Calculations on the band of the Si-O stretch of OH bonded to Si (the lower in wavenumber of 2 such; one mode per cell) at the reacting site after the step O-H* + SiMe3(NMe2) → O-SiMe3* + HNMe2 on alpha-quartz SiO2(0001) carrying 9.7 geminal silanols per square nanometre (1.4 nm² per periodic cell) with rev-vdW-DF2 (remark: the product may have lower forms) yield a mean length of the stretching bonds of 1.629 Å.

Calculations on the band of the Mo-F stretch of F bonded to Mo (one mode per cell) at the reacting site after the step MoF6 → MoF5* + F* on bare W(110) (1.1 nm² cell) with r2SCAN+rVV10 (remark: the product may have lower forms) yield a mean length of the stretching bonds of 1.894 Å and a Cartesian force constant between the bond's two atoms (along the bond) of 21.3 eV/Å².

Calculations on the band of the antisymmetric C-H stretch of CH3 bonded to Si (6 modes per cell) at the reacting site after the step SiMe3(NMe2) → SiMe3* + NMe2* on (2×1)-O on Mo(110), 0.5 ML, threefold hollow adsorption (1.1 nm² per periodic cell) with rev-vdW-DF2 (remark: the product may have lower forms) yield a mean length of the stretching bonds of 1.102 Å.

Calculations on the band of the symmetric Ti-N stretch of N bonded to two C and Ti (one mode per cell) at the reacting site after the step Ti(NMe2)4 → Ti(NMe2)3* + NMe2* on Ru(0001) covered by a quarter monolayer of hcp-hollow O in a (2×2) structure (1.0 nm² per periodic cell) with DFT-PBEsol (remark: the product may have lower forms) yield a mean length of the stretching bonds of 1.936 Å.

Calculations on the band of the W-F stretch of F bonded to W (the highest in wavenumber of 3 such; one mode per cell) at the reacting site before the step O-WF5* + H2O → O-WF4(OH)* + HF (earlier: WF6 binds at O-H and loses F as HF) on amorphous InGaZnO4 with 6.9 OH per nm² (1.2 nm² cell) with rev-vdW-DF2 (remark: one small patch, and a learned potential made the glass) yield a mean length of the stretching bonds of 1.877 Å.

Calculations on the band of the symmetric Ge-H stretch of GeH2 bonded to two Ge (one mode per cell) at the reacting site after the step Ge2H6(g) → Ge2H5* + H* (at the two atoms of one dimer (bare Si and bare Ge)) on Si(001)-2×1 with all other surface sites capped by H (2.4 nm² per periodic cell) with r2SCAN+rVV10 (remark: the product may have lower forms) yield a mean length of the stretching bonds of 1.534 Å and a Cartesian force constant between the bond's two atoms (along the bond) of 15.5 eV/Å².

Calculations on the band of the symmetric N-C stretch of CH3 bonded to N (3 modes per cell) at the reacting site after the step N-H* + Hf(NMe2)4 → N-Hf(NMe2)3* + HNMe2 on AlN(10-10) slab with a single H adsorbed on every top-layer N and a single NH2 on every top-layer Al (0.9 nm² per periodic cell) with DFT-PBEsol (remark: the product may have lower forms) yield a mean length of the stretching bonds of 1.444 Å.

Calculations on the band of the antisymmetric Si-N stretch of NH2 bonded to two Si (mixed with the bend of NH bonded to two Si; 2 modes per cell) at the reacting site after the step N-MoF5* + N2H4 → N-MoF4(NHNH2)* + HF (earlier: MoF6 binds at N-H and loses F as HF; one surface proton had also moved) on β-Si3N4(0001) with NH2 and NH coverages of 6.0 and 6.0 nm⁻² (1.5 nm² per periodic cell) with rev-vdW-DF2 (remark: the product may have lower forms) yield a mean length of the stretching bonds of 1.833 Å.

With rev-vdW-DF2, we obtain for the band of the Hf-O stretch of O bonded to two Al and Hf (mixed with the Al-O stretch of O bonded to two Al and Hf; one mode per cell) at the reacting site after the step O-HfCl3* + H2O → O-HfCl2(OH)* + HCl (earlier: HfCl4 binds at O-H and loses Cl as HCl) on hydroxylated α-Al2O3(0001), with 15.3 bridging OH per nm² (1.4 nm² cell) (remark: the product may have lower forms) a mean length of the stretching bonds of 1.989 Å.

Calculations on the band of the antisymmetric Si-C stretch of CH3 bonded to Si (mixed with the rock of CH3 bonded to Si; N-Si stretch of Si bonded to three C and N; the higher in wavenumber of 2 such; one mode per cell) at the reacting site after the step SiMe3Cl → SiMe3* + Cl* on clean TiN(100) slab (1.2 nm² per periodic cell) with rev-vdW-DF2 (remark: the product may have lower forms) yield a mean length of the stretching bonds of 1.895 Å.

Calculations on the band of the Ge-O stretch of OH bonded to Ge (2 modes per cell) at the reacting site after the step O-H* + MoO2Cl2 → O-MoO2Cl* + HCl on OH/H-terminated Ge(100)-(2×1) (one of each per dimer, all OH on the same side of the dimer row) (1.3 nm² per periodic cell) with r2SCAN+rVV10 (remark: the product may have lower forms) yield a mean length of the stretching bonds of 1.831 Å and a Cartesian force constant between the bond's two atoms (along the bond) of 17.9 eV/Å².

Calculations on the band of the C-H stretch of CH3 bonded to Al and Hf (the higher in wavenumber of 2 such; one mode per cell) at the reacting site after the step O-H* + AlMe3 → O-AlMe2* + CH4 on hydroxylated m-HfO2(-111) (2.3 terminal OH and 2.3 μ-OH per nm²) (1.3 nm² per periodic cell) with rev-vdW-DF2 (remark: the product may have lower forms) yield a mean length of the stretching bonds of 1.108 Å.

With DFT-PBEsol, we obtain for the band of the symmetric Co-O stretch of O bonded to two Co and Mo (one mode per cell) at the reacting site after the step MoO2Cl2 → MoO2Cl* + Cl* on pristine Co(0001) slab (0.8 nm² per periodic cell) (remark: the product may have lower forms) a mean length of the stretching bonds of 2.006 Å.

With rev-vdW-DF2, we obtain for the band of the Zn-O stretch of O bonded to Mo and Zn (mixed with the Zn-O stretch of O bonded to Mo and three Zn; one mode per cell) at the reacting site after the step MoO2Cl2 → MoO2Cl* + Cl* on wurtzite-phase ZnO(10-10), clean (1.3 nm² per periodic cell) (remark: the product may have lower forms) a mean length of the stretching bonds of 2.003 Å.

With rev-vdW-DF2, we obtain for the band of the Si-Al stretch of Al bonded to two Al, C, N and Si (one mode per cell) at the reacting site after the step SiMe3* → SiMe2* + Me* (earlier: SiMe3(NMe2) dissociates at its bond to NMe2) on pristine Al(111) slab (1.1 nm² per periodic cell) (remark: the product may have lower forms) a mean length of the stretching bonds of 2.510 Å.

With r2SCAN+rVV10, we obtain for the band of the S-H stretch of weakly hydrogen-bonded SH2 bonded to Zn (one mode per cell) at the reacting site after the step S-H* + HfCl4 → S-HfCl3* + HCl on zinc-blende ZnS(110), with one H2S for each top Zn, a third of them split into SH and H (1.2 nm² cell) (remark: the product may have lower forms) a mean length of the stretching bonds of 1.361 Å, a Cartesian force constant between the bond's two atoms (along the bond) of 21.5 eV/Å² and a hydrogen-bond length from H to S of 2.45 Å.

Calculations on the band of the symmetric Si-C stretch of CH3 bonded to Si (one mode per cell) at the reacting site after the step SiMe3(NMe2) → SiMe3* + NMe2* on pristine Au(111) slab (1.2 nm² per periodic cell) with DFT-PBEsol (remark: the real surface's full reconstruction is left out; the product may have lower forms) yield a mean length of the stretching bonds of 1.877 Å.